Q: What does ωB97M-V without VV10//ωB97X-D3(BJ) give for gaseous Pd(OAc) (name: (acetato)palladium) (remark: not checked against measurements)?
A: The mean static electronic polarizability ⟨α⟩ is 8.45 Å³.

Q: What does ωB97M-V without VV10//ωB97X-D3(BJ) give for gaseous Rh(C5Me5)(C2H4) (name: (ethylene)(pentamethylcyclopentadienyl)rhodium) (remark: not checked against measurements)?
A: The mean static electronic polarizability ⟨α⟩ is 26.1 Å³.

Task: estimate the ωB97M-V without VV10//ωB97X-D3(BJ) result for gaseous AlCl(SH) (name: chloro(sulfanyl)aluminium) (remark: not checked against measurements).
Answer: mean static electronic polarizability ⟨α⟩ 10.5 Å³

Q: What does ωB97M-V without VV10//ωB97X-D3(BJ) give for gaseous InEt2Cl (name: chlorodiethylindium) (remark: not checked against measurements)?
A: The mean static electronic polarizability ⟨α⟩ is 15.3 Å³.